bismuth antimonate (BiSbO$_{4}$) (space group I4$_{1}$/amd, #141) by DFT (PBEsol) => lowest optical phonon frequency at Γ (imaginary shown as negative) 28.46 cm-1, mean electronic dielectric constant ε$_{∞}$ 5.641, mean long-wavelength refractive index 2.375, optical birefringence (extraordinary minus ordinary) 0.106
Sr$_{2}$Fe$_{3}$O$_{5}$ (space group Cmmm, #65) by DFT (PBEsol) => formation energy -1.79 eV/atom
Ca$_{5}$Pt$_{4}$ (space group C2/m, #12), biaxially strained by +1.5% in the (001) plane by SevenNet-0 (machine-learned potential) => average volume per atom 24.6 Å^3/atom
MoTa$_{2}$Nb$_{4}$ (space group C2/m, #12) by DFT (r2SCAN) => average volume per atom 17.6 Å^3/atom
BaSrHg$_{2}$P$_{2}$ (space group P$\bar{3}$m1, #164) by DFT (LDA) => density of states within about 0.2 eV of the Fermi energy 0.540 states/eV per atom, arithmetic mean of the Voigt and Reuss shear moduli 31.41 GPa, Young's modulus E in the Hill approximation 80.99 GPa, second-order elastic constant C$_{11}$ 120.3 GPa, second-order elastic constant C$_{12}$ 41.57 GPa, second-order elastic constant C$_{13}$ 50.41 GPa
Sr$_{3}$Ca$_{3}$Pb$_{10}$ (space group C2, #5) by HSE12s => theoretical E$_{gap}$ 0.00 eV
NaH$_{6}$PO$_{6}$ (space group P2$_{1}$2$_{1}$2$_{1}$, #19), 2.5 GPa by DFT (LDA) => theoretical min. direct gap 5.471 eV
MnNiZn$_{6}$ (space group I4/mmm, #139), 3 GPa by DFT (PBEsol) => magnetic moment per atom 0.00 μB per atom